We ran HSE06-D3(BJ)//r²SCAN+rVV10 on the reaction Si-H* + HfCp(NMe2)3 → Si-NMe2* + HfH(C5H5)(NMe2)2 (ligand's swap with surface hydrogen) on H-saturated Si(100)-(2×1) dimer surface, one H per dimer atom (cell cross-section 1.18 nm² parallel to the surface) (remark: not checked against measurements; a lower path may exist) and found that its activation barrier relative to the adsorbed state is 1.20 eV, its ΔE_TS with reactants at infinite separation as reference is 0.39 eV, its reverse activation barrier measured from the adsorbed final state is 0.86 eV and its overall reaction barrier, maximum energy rise from any state to a subsequent state, including product desorption is 1.20 eV.